compound	symmetry	case	functional	result
In2Al3N3P2	R3m, No. 160	under uniaxial strain of +3% in the [0001] direction	r2SCAN meta-GGA	cell parameter a 3.489 Å; c lattice constant 46.07 Å; volumetric mass density 4.252 g cm⁻³; average distance from each atom to its closest neighbor 2.092 Å; shortest bond length from N to its first coordination sphere 1.917 Å; d_max from N to its first coordination shell 2.178 Å
CuInF4	P-43m	at 4 GPa	r2SCAN meta-GGA	theoretical bandgap 0.00 eV